formula, symmetry, case, theory, result
orthorhombic PtSi, -, "tin atom occupying a silicon lattice site (SnSi), with 25% tin", rev-vdW-DF2, density of states within about 0.4 eV of the Fermi level 0.267 states/eV per atom
NaCl-type InTe, -, -, DFT-PBEsol, density of states within about 0.4 eV of the Fermi level 0.418 states/eV per atom
spinel Co2MgO4, -, "neutral cobalt vacancy (VCo), 28-atom supercell, elemental reference states", DFT-PBE, formation energy 2.99 eV
wurtzite GaN, P63mc, "(10-10) surface plane, d_slab = 8.4 Å", Tersoff (force field), surface energy 1.83 J/m2